DFT results

BeSiN2 (Pmc2_1, no. 26) / r²SCAN / hole self-trapping energy: 0.13 eV / depth of the self-trapped hole's level: 0.91 eV
Bi3B5O12 (Pnma, no. 62) / r2SCAN+rVV10 / hole self-trapping energy: 0.63 eV / depth of the self-trapped hole's level: 2.06 eV